Calculated properties

| Formula | Symmetry | Case | Theory | Remark | Ionization potential [eV] |
|---|---|---|---|---|---|
| Lu3LaTe6(131) | #12 | - | r2SCAN meta-GGA | - | 5.3 |
| SiTe2(101) | #122 | - | r2SCAN meta-GGA | - | 5.4 |
| Mn3Tb4GeO14(11-20) | #166 | - | r2SCAN+rVV10 | 4f levels left out | 5.0 |
| chalcopyrite MgSiP2 | I-42d | (110) surface | r2SCAN+rVV10 | - | 5.7 |
| CdSb2(100) | #33 | - | r2SCAN+rVV10 | - | 4.6 |
| Tl2Ag2HgZn3As4Se12 | C2 | (10-1) surface | r2SCAN meta-GGA | - | 5.5 |
| chalcopyrite SnCdAs2(110) | - | - | r2SCAN+rVV10 | - | 5.2 |
| Mo3Sb2Te3(20-1) | #12 | - | r2SCAN+rVV10 | - | 4.7 |
| SnGeO4 | I41/a | (001) surface | r2SCAN meta-GGA | - | 8.2 |
| CrAlP2O2N4(100) | #2 | - | r2SCAN meta-GGA | - | 7.3 |
| Cs7O2I3(010) | #65 | - | r2SCAN+rVV10 | - | 2.7 |
| Al2InSb3(100) | #38 | - | r2SCAN+rVV10 | - | 5.0 |
| Al2MgO4(11-20) | #148 | - | r2SCAN meta-GGA | - | 5.6 |
| SrRbSb(001) | #129 | - | r2SCAN meta-GGA | - | 2.6 |
| Sr3SiO5 | P4/ncc | (100) surface | r2SCAN meta-GGA | - | 3.6 |
| Mo2BiLu3O12(01-1) | #2 | - | r2SCAN+U | - | 6.9 |
| SnBaTeO6(0001) | #149 | - | r2SCAN meta-GGA | - | 4.5 |
| BeSiP2 | P-4m2 | (112) surface | r2SCAN meta-GGA | - | 5.8 |
| BeSiO3 | Ibam | (001) surface | r2SCAN meta-GGA | - | 8.0 |
| AlAsO4(112) | #63 | - | r2SCAN meta-GGA | - | 8.1 |
| SnGa2MnN4(102) | #121 | - | r2SCAN meta-GGA | - | 4.7 |
| InSi4P(100) | #5 | - | r2SCAN meta-GGA | - | 4.7 |
| Mg3Se2S | P63/mmc | (10-10) surface | r2SCAN+rVV10 | - | 6.0 |
| ordered In0.8Ga0.2N(201) | #4 | - | r2SCAN+rVV10 | - | 5.3 |